Task: estimate the LDA on r2SCAN+rVV10 geometries result for a free-standing (101) film of 6 cation layers cut from tetragonal (P42/nmc) HfO2 (indexed on a 3.6 × 3.6 × 5.2 Å cell, bare, doped with 2 Al for Hf and 1 O vacancy per 45 Å² cell, dopants in the second cation layer) (remark: the same calculation in r2SCAN+rVV10 missed its lab check; the doped film is only metastable; the doped film is only metastable with the dopants in the middle).
Answer: segregation energy relative to the film center (negative = favorable) -0.481 eV per Al